DFT results

| crystal | symmetry | theory | shear modulus μ [GPa] | tensile modulus [GPa] | ν | volumetric mass density [g/cm^3] | bulk modulus B [GPa] | elastic anisotropy index Aᵁ | measured |
|---|---|---|---|---|---|---|---|---|---|
| kappa-phase Hf9Mo4Ni | - | r²SCAN | 54.8 | 147 | 0.34 | 12.4 | 149 | 0.01 | - |
| Rb2Zr(IO3)6 | R-3 | r²SCAN | 21.2 | 50.0 | 0.18 | 4.81 | 26.0 | 0.63 | - |
| FePd6In | P4/mmm | r²SCAN | 52.0 | 142 | 0.36 | 11.1 | 171 | 1.2 | - |
| C3H11NO7P2Zn | P-1 | r2SCAN+rVV10 | 13.9 | 36.1 | 0.30 | 2.24 | 29.5 | 1.5 | - |
| anhydrite III (CaSO4) | P6222 | r²SCAN | 37.4 | 94.4 | 0.26 | 2.55 | 65.5 | 0.14 | density = 2.48 g/cm³ (β-CaSO4 III (soluble anhydrite)); CaSO4 (anhydrite, Cmcm): shear modulus = 29.3 GPa (298 K, Voigt-Reuss-Hill average), Young's modulus = 79 GPa, Poisson's ratio = 0.28 (isotropic polycrystal average), bulk modulus = 54.38 GPa (298 K) |
| TiCu3Al | Cmcm | r²SCAN | 63.4 | 167 | 0.32 | 6.79 | 151 | 2.5 | - |
| Sc4GeTe2S | P2/m | r²SCAN | 51.4 | 126 | 0.23 | 5.02 | 77.4 | 0.46 | - |
| NiPd5Se8 | F-43m | r²SCAN | 21.3 | 59.6 | 0.40 | 7.14 | 98.0 | 0.01 | - |
| Ta3PdAu | I4mm | r²SCAN | 76.3 | 204 | 0.34 | 16.4 | 212 | 0.99 | - |
| Y2(CN2)3 | C2/m | r²SCAN | 46.3 | 122 | 0.31 | 3.53 | 96.3 | 2.0 | - |
| Ba6Ge2NF | Fm-3m | r2SCAN+rVV10 | 25.7 | 63.0 | 0.23 | 5.29 | 38.3 | 0.18 | - |
| Ba2Cu2F7 | P-1 | r²SCAN | 13.9 | 37.4 | 0.35 | 4.74 | 36.8 | 3.1 | - |